Calculated properties

RPBE run on a single Mo adatom on Co(0001) with Pb in a quarter of its top layer (remark: the adatom is metastable, as it's lower once it enters or rearranges the surface; the added element's arrangement is assumed) finished: adatom–Co bond length (shortest) at the most stable site = 2.32 Å, perpendicular height over the clean surface's highest atom, in the most favorable site = 0.51 Å, Bader charge at the lowest-energy site = 0.22 e, magnitude of the Hirshfeld atomic spin population N↑ − N↓ of the adatom at the minimum-energy site = 0.15 μB